First-principles data

Q: What does rev-vdW-DF2 give for Br incorporated on the Te sublattice in GaSeTeTl (R3m, #160) (on 1 of 7 sublattice sites)?
A: The theoretical energy gap between occupied and unoccupied states is 0.000 eV.

Task: estimate the optB88-vdW result for Te substituting for Se in PdSeS (Pca21) (1 in 8).
Answer: theoretical energy gap between occupied and unoccupied states 0.000 eV

Task: estimate the LAK result for P incorporated on the S sublattice in ordered GeS0.5Te0.5 (Pm, #6) (25% P doping).
Answer: theoretical energy gap between occupied and unoccupied states 0.000 eV

Q: What does PBE+D3(BJ) give for Al incorporated on the Sn sublattice in PtSSe3Sn (Pm, #6) (25% Al doping)?
A: The theoretical energy gap between occupied and unoccupied states is 0.000 eV.

Q: What does RPBE give for a neutral Cu interstitial in SnSi2 (C2/m) (36-atom cell)?
A: The theoretical energy gap between occupied and unoccupied states is 0.000 eV.

Q: What does PBE give for PbSSeSn (R3m, #160) (remark: doubtful: the k-points may have missed a band edge, or a crossing of bands)?
A: The theoretical energy gap between occupied and unoccupied states is 0.193 eV.

Q: What does HSE06 give for Si substituting for C in a sheet of C (1.85% Si) (remark: doubtful: the k-mesh, or the interpolation on it, may be too coarse)?
A: The theoretical energy gap between occupied and unoccupied states is 0.190 eV.

Q: What does PBE give for a neutral missing S atom (next to 4 Pb and 2 Sn) in Pb5S4Se2Sn (P-1, #2) (calculated in a cell of 24 atoms)?
A: The theoretical energy gap between occupied and unoccupied states is 0.096 eV.

Q: What does PBE give for Ge incorporated on the Sb sublattice in cubic GaSb (25% Ge doping)?
A: The theoretical energy gap between occupied and unoccupied states is 0.000 eV.

Q: What does GFN1-xTB (tight binding) give for Ge3Si (P63mc)?
A: The theoretical energy gap between occupied and unoccupied states is 0.022 eV.

Task: estimate the r²SCAN result for a neutral missing Ni atom in half-Heusler LuNiSb (F-43m, #216) (calculated in a cell of 24 atoms).
Answer: theoretical energy gap between occupied and unoccupied states 0.000 eV

Q: What does PBE+D3(BJ) give for ordered HgS0.5Te0.5 (P-4m2, #115) (biaxially strained by -0.5% in the (001) plane)?
A: The theoretical energy gap between occupied and unoccupied states is 0.000 eV.

Task: estimate the LAK result for a neutral Te vacancy (next to 2 Pb and 4 Sn) in Sn3PbTe4 (Pm-3m) (32-atom cell).
Answer: theoretical energy gap between occupied and unoccupied states 0.000 eV

Task: estimate the PBE result for Si incorporated on the In sublattice (site 2 of 4) in ordered In0.5Ga0.5N (P3m1, #156) (25% Si doping).
Answer: theoretical energy gap between occupied and unoccupied states 0.000 eV

Q: What does PBE give for P incorporated on the Ge sublattice (site 5 of 6) in ordered Sn0.25Si0.25Ge0.5 (P3m1, #156) (16.7% P doping)?
A: The theoretical energy gap between occupied and unoccupied states is 0.000 eV.

Q: What does PBE+D3(BJ) give for N incorporated on the S sublattice (site 5 of 7) in ordered MoS1.75Se0.25 (P3m1, #156) (3.57% N doping)?
A: The theoretical energy gap between occupied and unoccupied states is 0.000 eV.

Task: estimate the rev-vdW-DF2 result for P incorporated on the Te sublattice (next to 3 Pt) in HfPt3Se4Te4 (P3, #143) (on 1 of 12 sublattice sites).
Answer: theoretical energy gap between occupied and unoccupied states 0.000 eV

Q: What does r2SCAN+D3(BJ) give for a neutral Mo interstitial in WMo3S8 (Pmm2) (24-atom cell) (remark: doubtful: the moment doesn't fit the electron count, so bands are partly filled on this k-mesh)?
A: The theoretical energy gap between occupied and unoccupied states is 0.000 eV.

Task: estimate the rSCAN result for ordered Ta0.5Nb0.5As (Imm2, #44).
Answer: theoretical energy gap between occupied and unoccupied states 0.000 eV

Q: What does PBE give for CuInSSe (R3m, #160)?
A: The theoretical energy gap between occupied and unoccupied states is 0.000 eV.

Q: What does PBE give for Hg incorporated on the In sublattice (site 1 of 2) in AlGaIn2Sb4 (R3m, #160) (on 1 of 8 sublattice sites)?
A: The theoretical energy gap between occupied and unoccupied states is 0.000 eV.

Task: estimate the WC result for P substituting for Si (next to 4 Si) in SnSi3 (P-3m1) (1 in 24).
Answer: theoretical energy gap between occupied and unoccupied states 0.000 eV

Q: What does HSE06 give for P substituting for Se in B2CSe (R3m) (1 in 7)?
A: The theoretical energy gap between occupied and unoccupied states is 0.000 eV.

Q: What does WC give for a neutral missing As atom (site 3 of 3) in As3Ga3In2Sb2 (Cm, #8) (calculated in a cell of 30 atoms)?
A: The theoretical energy gap between occupied and unoccupied states is 0.000 eV.